Crystal & Space group & Case & measured & Theory & Remark & Result \\
\hline
hydroxylated α-quartz SiO$_{2}$(0001) with 9.7 geminal silanols per nm², after adsorption of 1.4 HCl per nm² & - & removal of one surface atom as H2O(g), 1.44 nm² surface cell & - & RPBE//r2SCAN+rVV10 & not checked against measurements; an upper bound & energy cost of removal at the easiest site found, with any ligands abstracted from the surface 0.53 eV \\
molybdenum(III) fluoride & R$\bar{3}$c, No. 167 & - & ordered moment 3 μB (distorted ReO3 type, for Mo) & optB88-vdW//rev-vdW-DF2 & has imaginary modes; open d shells are described poorly without a U; only collinear orders in a small cell were searched & net moment m per formula unit 0.00 μB; highest magnetic moment on any atom 2.37 μB \\
Si-terminated TaSi$_{2}$(10$\bar{1}$2) surface with one Si atom at 0.4 Å depth replaced by Ti & - & - & - & rev-vdW-DF2 & - & h_Ti above the clean-surface top atomic plane -0.10 Å; deviation of the titanium atom from the regular lattice position 0.30 Å; distance from the titanium atom to its nearest silicon neighbor 2.60 Å; distance from the titanium atom to its nearest tantalum neighbor 2.75 Å; Bader charge on Ti 0.85 e; maximum displacement of the host atoms 0.29 Å \\
fcc Cu(111) / 3 atomic planes of N-terminated rock-salt TiN(111) / hcp Ru(0001) junction & - & bottom-up layer order, 13:9:12 surface meshes in the common cell, largest strain 2.5%, in-plane misorientation of close-packed rows 14° between layers 1 and 2 and 30° between layers 2 and 3 & - & r2SCAN meta-GGA & an idealized interface & net Bader charge per unit area of the lower Cu 4.4 e/nm²; Bader charge transfer per unit area, TiN (positive when the TiN donates electrons) -10.4 e/nm²; upper ruthenium net Bader charge per unit area 6.0 e/nm² \\
Cl* + H$_{2}$O* → OH* + HCl* on Si-terminated C54-structured TiSi$_{2}$(111) & - & - & - & r2SCAN+rVV10//rev-vdW-DF2 & not checked against measurements & energy of reaction with all species adsorbed separately 0.32 eV \\
ordered Ga$_{0.125}$Al$_{0.875}$N & Cm, No. 8 & substitutional W impurity at the Al site (WAl), atomically ordered alloy, substitution at the 4b Wyckoff site, 4 neighbouring N atoms, average site–N distance 1.89 Å & - & DD-RSH-CAM & spin-orbit coupling matters here, and is left out; less sure for a partly filled d or f shell & (0/2-) defect level above the top of the valence band 5.46 eV; (0/2-) defect level below the bottom of the conduction band 0.53 eV \\
bixbyite dysprosium sesquioxide & - & substitutional Hf impurity at the Dy site (HfDy), site 8a, first coordination shell 6 × O, average site–O distance 2.28 Å & - & DD-RSH-CAM & this charge state isn't settled & minimum Hf–O interatomic distance in charge state +1 2.10 Å; off-center distance of the Hf dopant, charge state +1 0.01 Å; minimum Hf–O interatomic distance in charge state -1 2.10 Å; off-center distance of the Hf dopant, charge state -1 0.28 Å \\
moly disilicide & I4/mmm, No. 139 & substitutional Na impurity at the Mo site (NaMo) & - & PBEsol on r2SCAN geometries & not checked against measurements; may not be converged with the cell's size & solution energy of Na relative to bulk Na and bulk Mo 4.80 eV \\
amorphous InGaZnO4 & - & O atom (bonded to 1 In and 2 Ga; 3.11 Å from the defect) at an O vacancy holding one H (charge +1; as H on metal; the missing O was bonded to 1 In, 1 Ga and 1 Zn; nearest metals Ga at 2.0 Å, In at 2.3 Å, Zn at 2.5 Å, Ga at 2.8 Å and Ga at 3.2 Å) & - & r2SCAN meta-GGA & not checked against measurements; a learned potential made the glass; without the cell's charged background, about 0.2 eV higher per unit of positive charge; with the core hole its sign may differ & initial-state ΔBE(O 1s) vs. the O mean in the defect-free film 0.34 eV; O 1s BE shift (initial state only, same atom, defective minus pristine) 0.10 eV \\
wurtzite AlN & P63mc & Bi on Al's site, neutral, averaged over directions & - & PBEsol (partly with r2SCAN force constants) + T-matrix and Boltzmann transport & the same calculation in r2SCAN missed its lab check & defect concentration giving Δκ$_{L}$/κ$_{L}$,0 = −10% at 300 K 1.4e+18 cm^-3; defect concentration giving Δκ$_{L}$/κ$_{L}$,0 = −50% at 300 K 3.1e+19 cm^-3 \\
third intermediate in the aqueous cleavage of the Si-O bond of Si(OH)3-OH by water & - & 3 further explicit waters, in pure water, associative path; at this point: adduct & - & ωB97M-V/SMD//B3LYP-D4 & - & Wiberg index of the scissile Si–O bond to the leaving group 0.37; IAO charge on the central Si atom 1.88 e; IAO charge on the leaving O -0.71 e \\
reaction H2* + Cl* → HCl* + H* on Al-terminated θ-CuAl2(001) & - & - & - & optB88-vdW//rev-vdW-DF2 & not checked against measurements & energy of reaction with all species adsorbed separately 1.40 eV \\
4H-SiC & P63mc & Al on C's site, 4H polytype, hexagonal (h) C site, charge -1, no free-carrier scattering, averaged over directions & - & r2SCAN + T-matrix and Boltzmann transport & this method missed its lab check on dopants that give free carriers; the defect's scattering is probably a little low & κ$_{L}$ at 300 K with 1 × 10¹⁷ defects/cm³ 427 W/mK; phonon thermal conductivity at 300 K and a defect density of 1 × 10¹⁸ cm⁻³ 417 W/mK; 300 K lattice thermal conductivity at a defect density of 1E19 cm-3 352 W/mK; k$_{ph}$ (300 K, defect conc. 1e20 cm⁻³) 208 W/mK \\
nickel monosilicide & Pnma, No. 62 & slip on (101) with slip vector [010], slip between adjacent atomic layers 1.36 Å apart, cell setting with b < a < c & - & LDA on r2SCAN geometries & not checked against measurements & γ$_{us}$ (normal and lateral relaxation) 1514 mJ/m² \\
Ru(CF$_{3}$C(O)CC(CF$_{3}$)O) moiety bound to the (0001) face of elemental ruthenium & - & - & - & rev-vdW-DF2 & - & shortest Ru(adsorbate)–Ru(surface) bond length 2.31 Å; nearest-neighbour C_ads–Ru_surf distance 2.08 Å; nearest-neighbour O_ads–Ru_surf distance 2.00 Å; d(Ru–O) in the adsorbate 1.91 Å; longest intra-adsorbate O-C bond length 1.38 Å; longest C-C bond length in the adsorbate 1.54 Å \\
polar orthorhombic (Pca21) Hf0.25Zr0.75O2 with Ca on 3.12% of the cation sites and compensating vacancies on 1.56% of the O sites & - & stress-free, one quasi-random Zr24Hf7CaO63 cell & - & DFT (PBEsol) & not checked against measurements & mean optical dielectric constant 5.35 \\
gas-phase reaction Ta(NEt2)5 + NH3 → Ta(NH2)(NEt2)4 + HNEt2 & - & - & - & PBE0-D3(BJ) & not checked against measurements; the barrier from the reactants' complex may be much higher & Δ‡H (one step, 298 K, from separated reactants) 30.8 kJ mol⁻¹; entropic term ΔS‡ of the one-step barrier at 298 K and 1 bar, measured from separated reactants -174 J/(mol K) \\
c-elemental silicon & - & Nb interstitial (Nb$_{\mathrm{i}}$), most favourable atomic arrangement for each defect charge & - & HSE06 hybrid DFT & - & isotropic elastic dipole in charge state -1 with the Fermi level at the VBM (positive for lattice expansion) 2.8 eV \\
Hacac* on Co(0001) & - & Hacac: acetylacetone (enol) & - & detailed balance with unit sticking on optB88-vdW//rev-vdW-DF2 & the same calculation in rev-vdW-DF2 missed its lab check on binding energies & log10 of the desorption rate constant in s⁻¹ at 200 °C 7.4; log10 of the desorption rate constant in s⁻¹ at 300 °C 9.4; log10 of the desorption rate constant in s⁻¹ at 400 °C 10.8 \\
a-GaZnO (Ga:Zn = 1:2) & - & O atom (neighbours Zn at 1.91 Å (which has 3 O), Zn at 1.93 Å (4 O), Zn at 1.98 Å (4 O), Zn at 2.02 Å (4 O); 3.24 Å from the defect) at an O vacancy (charge +1; the missing O was bonded to 4 Zn; nearest metals Zn at 1.8 Å, Zn at 2.0 Å, Zn at 2.1 Å, Ga at 2.9 Å and Zn at 3.0 Å) & - & LAK on r2SCAN geometries & not checked against measurements; a learned potential made the glass; this form is never the stable one in HSE06 & ¹⁷O isotropic hyperfine coupling constant -22.6 MHz; smallest-magnitude principal value of the ¹⁷O hyperfine tensor -14.7 MHz; intermediate-magnitude principal value of the ¹⁷O hyperfine tensor -14.9 MHz; principal ¹⁷O HFCC (largest in magnitude) -38.3 MHz \\
AlB2-type niobium diboride & - & DFT-r2SCAN optimised crystal structure & - & r2SCAN + Boltzmann transport with a constant mean free path & this method missed its lab check & Hall carrier concentration n$_{H}$ at 295 K (from the magnitude of the mean R$_{H}$) 5.18 ×10²² cm⁻³; Hall mobility per nm of mean free path at 295 K 2.00 cm²/Vs \\
gas-phase reaction SiH3F → SiH2F + H & - & - & - & CCSD(T)//PBE0-D3(BJ) & not checked against measurements & molar enthalpy of reaction at 298 K 394.9 kJ mol⁻¹ \\
trigonal lithium metaniobate & - & substitutional Zn impurity at the Nb site (ZnNb) & - & G0W0 from r2SCAN + r2SCAN relaxation energies & the host's gap is unsure; the carriers probably lie mostly on the host's atoms; not converged with the cell's size; not checked against measurements & (2+/+) defect level above the top of the valence band 1.20 eV \\
the reaction AlH3* → AlH2* + H* on Mo(110) & - & - & - & harmonic transition-state theory on r2SCAN+rVV10//rev-vdW-DF2 & the same calculation in rev-vdW-DF2 missed its lab check on barriers & decadic logarithm of the forward rate coefficient in s⁻¹ at 200 °C 9.9; decadic logarithm of the forward rate coefficient in s⁻¹ at 300 °C 10.4; decadic logarithm of the forward rate coefficient in s⁻¹ at 400 °C 10.7; 300 °C reverse rate constant per site at unit coverages, log10(k/s⁻¹) 7.4; log10 γ at 300 °C, γ = reaction probability per gas-surface collision 0.0 \\
CoMo$_{3}$B$_{3}$ & Cmcm, No. 63 & r2SCAN-optimized geometry with lattice parameters a < b < c & - & r2SCAN + Boltzmann transport with a constant mean free path & this method missed its lab check; a component's sign depends on the scattering that is assumed; the bands' parts of the mean Hall coefficient nearly cancel, so unequal scattering could change even its sign & ordinary R$_{H}$ (B ∥ a, B → 0, 295 K) 0.969 ×10⁻¹⁰ m³/C; ordinary low-field Hall coefficient R$_{H}$ for B ∥ b at 295 K (negative for electrons) 0.296 ×10⁻¹⁰ m³/C; ordinary part of the weak-field Hall coefficient at 295 K for H//c (R$_{H}$ < 0 if electron-like) -2.70 ×10⁻¹⁰ m³/C; directionally averaged low-field Hall coefficient R$_{0}$ at T = 295 K -0.477 ×10⁻¹⁰ m³/C \\
HfSiO4 & I41/amd & La on Hf's site, in its lowest form at each charge & - & HSE06 hybrid DFT & the supercell may bias an open shell's anisotropy; not checked against measurements & rate of change of the formation energy with equibiaxial tensile strain in (001), charge +1, Fermi level at the top of the valence band -285 meV/%; lowest slope of formation energy vs. tensile strain among defect orientations, uniaxial stress along [100], charge +1, Fermi level at the valence band maximum -139 meV/%; max ∂E$_{form}$/∂ε for [100] uniaxial stress, tension positive, maximum taken over orientations, charge state q = +1, ε$_{F}$ = VBM -133 meV/% \\
reaction CH* → C* + H* on N-terminated ε-TaN(10-11) & - & - & - & optB88-vdW//rev-vdW-DF2 & the same calculation in rev-vdW-DF2 missed its lab check & energy barrier for the surface reaction from the adsorbed initial state 1.89 eV \\
the reaction BHCl* → BH* + Cl* on W(110) & - & - & - & optB88-vdW//rev-vdW-DF2 & the same calculation in rev-vdW-DF2 missed its lab check & energy barrier for the surface reaction from the adsorbed initial state 0.43 eV \\
amorphous Si$_{3}$N$_{4}$ with 4.3 NH$_{2}$ and 4.3 NH per 100 Å² of surface & - & reaction CoCp(CO)2 → Co(C5H5)(CO)* + CO (CoCp(CO)2 = dicarbonyl(cyclopentadienyl)cobalt), 1.16 nm² surface unit cell, gas-phase pressure of 10 Pa & - & transition-state theory on optB88-vdW//r2SCAN+rVV10 & not checked against measurements; its edge-sharing tetrahedra may be unusually reactive; one patch of a glass that a learned potential made; the slab has a lower form; with estimated vibrations & E$_{a}$ for desorption of the gaseous product (Arrhenius, 250 °C) 0.24 eV; log10[k$_{des}$(product) (s⁻¹)] at 250 °C 12.6 \\
an adlayer of Cp on Si-terminated CoSi2(111) & - & 1.49 nm² cell & - & RPBE//rev-vdW-DF2 & not checked against measurements & average formation energy per adsorbed species at 0.7 per square nanometre, relative to CH$_{4}$ and H$_{2}$ in the gas phase 6.93 eV; average formation energy per adsorbed species at 1.3 per square nanometre, relative to CH$_{4}$ and H$_{2}$ in the gas phase 7.01 eV; average formation energy per adsorbed species at 2.0 per square nanometre, relative to CH$_{4}$ and H$_{2}$ in the gas phase 7.06 eV; average formation energy per adsorbed species at 2.7 per square nanometre, relative to CH$_{4}$ and H$_{2}$ in the gas phase 7.16 eV; average formation energy per adsorbed species at 4.0 per square nanometre, relative to CH$_{4}$ and H$_{2}$ in the gas phase 7.45 eV; average formation energy per adsorbed species at 4.7 per square nanometre, relative to CH$_{4}$ and H$_{2}$ in the gas phase 7.62 eV \\
the 180° domain wall on (010) in polar orthorhombic (Pca21) HfO2 & - & with the tetragonal pattern kept and the polar layers shifted by half a cell, strained across the polar axis by 0% along a and -1.5% along b & - & r2SCAN+rVV10 & not checked against measurements & domain-wall energy 447.2 mJ/m²; E$_{m}$ of the whole wall for one step, with O retained in its cation tetrahedron 91.3 mJ/m²; threshold electric field for barrierless motion of the entire domain wall at 0 K (O stays in its cation tetrahedron) 4.7 MV/cm; polarisation jump ΔP across the wall, oxygen not leaving its cation tetrahedron 113.0 μC cm⁻²; normal expansion at the domain wall, δ$_{⊥}$ 10 pm \\
MoSF⁺ → MoF⁺ + S (gas phase) & - & - & - & ωB97M-V//ωB97X-D3(BJ) & not checked against measurements; unsure, as CCSD(T) disagrees & E$_{diss}$ at 0 K 3.87 eV \\